First-principles data

γ-CuI (space group F-43m), neutral V_I, 32-atom cell, I-rich
functional: LDA
formation energy: 2.99 eV

OSeTh(100) slab (space group P4/nmm), 4.0 Å film
functional: r²SCAN+rVV10
remark: doubtful: it includes the strain energy of another functional's geometry
E_surf: 0.78 J/m^2

NiPt (space group R-3m)
functional: PBEsol
cell volume per atom: 13.0 Å³/atom

C, Si_C in a sheet, under +3.2% of biaxial strain in its plane, 1 in 32
functional: PBEsol
substitution energy: 2.74 eV